Calculated properties

compound  symmetry  system  theory  remark  result  experimental value
silver zinc chloride (Ag2ZnCl4)  #82  selenium substitutional on chlorine, dopant: Se, 12.5%  DFT (LDA)  -  net spin moment of the cell 1 μB  -
GaAl4BP6  P1  neutral P vacancy (site 4 of 6), 24-atom cell  DFT-PBEsol  -  calculated gap between filled and empty levels 0.000 eV; calculated widest gap near the Fermi level 0.282 eV  -
ZnAlPS  -  (11-20) film, about 13 Å thick (on the ordered crystal's own axes), with N for the outermost P  DFT-HSE06  -  calculated smallest direct gap 2.762 eV  -
tantalum carbide (Ta2C)  #162  (11-20) face, film thickness 10.7 Å  DFT-HSE06  -  work function 3.61 eV  -
In-Bi compound InBi  #129  (101) face, film thickness 3.5 Å  DFT-HSE06  doubtful  work function 4.27 eV  -
La4PtSeS2  P2/m  neutral La vacancy (next to 1 Pt, 3 S and 2 Se), 32-atom cell, from the pure elements  DFT-PBEsol  -  formation energy 3.21 eV  -
Y2HfP3  I4/mmm  (110) surface, 13.6 Å film  r²SCAN+SOC  -  calculated band gap 0.00 eV  -
Pd-Cu compound Pd3Cu  #194  -  DFT (LDA)  without LO-TO splitting  highest zone-center phonon 260 cm⁻¹  -
La-Ru-Ir compound La2RuIr3  #194  -  PBEsol+DMFT  -  calculated band gap 0.00 eV  -
Fe-Co-Ni-Al compound FeCoNiAl  #216  ruthenium substitutional on cobalt, 1-in-8 replacement  DFT (LDA)  doubtful  net spin moment of the cell 31 μB  -
Y-Sc-Rh-Pt compound YScRhPt  #99  neutral platinum on the rhodium site, 32-site supercell  HISS  -  density of states within about 0.4 eV of the Fermi level 0.425 states/eV per atom  -
tetragonal PtS  -  -  DFT-HSE06  -  calculated widest gap near the Fermi level 1.631 eV; calculated gap between filled and empty levels 1.631 eV  optical gap = 0.8 eV (300 K, direct)
In1 Pd2 Rh1 Sn2 Y3 (110)  #38  film thickness 3.6 Å  DFT-PBEsol  doubtful  density of states within about 0.2 eV of the Fermi level 0.756 states/eV per atom  -
Hf1 Se4 Te1  #10  two-dimensional structure, N = 4 layers  DFT (LDA)  -  calculated smallest direct gap 0.855 eV  -
ordered AgTe0.5S1.5 (010)  #9  film thickness 17.0 Å  vdW-DF2  -  electron affinity 4.00 eV  -
Ge  #96  substitutional nickel dopant (site 1 of 2), 1-in-48 replacement  r²SCAN+rVV10  doubtful  substitution energy 1.59 eV  -
half-Heusler TmAuSn (110)  -  film thickness 4.7 Å  DFT-r2SCAN  -  surface energy 0.90 J/m²  -
hafnium zirconium titanium silicide (Hf2ZrTiSi8)  #21  neutral zirconium on the hafnium site, 24-site supercell  DFT (LDA)  -  density of states within about 0.4 eV of the Fermi level 0.358 states/eV per atom  -
Zr-Zn-Ga compound Zr2Zn3Ga3  #47  thallium substitutional on gallium (next to 2 Ga, 6 Zn and 4 Zr), 1-in-12 replacement  SG4  doubtful: it includes the strain energy of another functional's geometry  substitution energy 1.20 eV  -
magnesium palladium antimonide (Mg2Pd3Sb)  #164  (10-10) face, film thickness 7.8 Å  PET-OMat-S (machine-learned potential)  -  surface energy 0.94 J/m²  -
Mg-Ni compound MgNi2  #227  silver substitutional on nickel, 1-in-16 replacement  DFT-PBEsol  -  substitution energy 0.74 eV  -
scandium tin silicide (Sc6Sn2Si)  #157  -  HISS  -  density of states within about 0.4 eV of the Fermi level 0.715 states/eV per atom  -
zirconium nickel silicide (ZrNi5Si)  #123  iron substitutional on nickel (12-fold site), 1-in-20 replacement  DFT-HSE06  -  density of states within about 0.4 eV of the Fermi level 0.141 states/eV per atom  -
Sr-Au-In compound SrAu2In  #194  -  DFT-PBEsol  -  volume 23.6 Å³ per atom  -